First-principles data

| formula | space group | case | theory | remark | result |
|---|---|---|---|---|---|
| MnCo2Al | Fm-3m | Ni substituting for Co, 25% Ni | hybrid DFT (HSE06) | doubtful: the cell isn't fully relaxed | electronic density of states near the Fermi level (within about 0.4 eV) 0.409 states/eV per atom; spin polarization near the Fermi level -35.07 %; total magnetization of the cell 12.02 Bohr magnetons; largest atomic spin magnetic moment 3.828 Bohr magnetons |
| Zr2BTe | P63/mmc | neutral B vacancy, 32-atom cell | DFT (PBEsol) | - | electronic density of states near the Fermi level (within about 0.4 eV) 0.444 states/eV per atom |